Computed values

MACE-MPA-0 (machine-learned potential) predicts that Si2GeN4 (space group Imma) has a ΔH_mix relative to Ge3N4 (Fd-3m) and Si3N4 (Fd-3m) of 46.80 meV atom⁻¹.
PET-MAD-S 1.6 (machine-learned potential) predicts that Si5GeN8 (space group R-3m) has a ΔH_mix relative to Ge3N4 (Fd-3m) and Si3N4 (Fd-3m) of 28.89 meV atom⁻¹.